DFT results

Within DFT-PBEsol, AgAs3O6 (space group P2/m, no. 10) is found to have an electronic density of states near the Fermi level (within about 0.2 eV) of 0.317 states/eV per atom.

Within DFT-HSE06, Co3PtRu2Ta2 (space group C2/m, no. 12) is found to have an electronic density of states near the Fermi level (within about 0.2 eV) of 0.297 states/eV per atom, a modulus of rigidity (Hill average) of 167.2 GPa, an E_Hill of 420.1 GPa, a Voigt-Reuss-Hill Poisson ratio ν_VRH of 0.256, a speed of sound (longitudinal, polycrystalline) of 5.908 km s⁻¹ and a transverse wave speed cT in a polycrystalline solid of 3.381 km s⁻¹.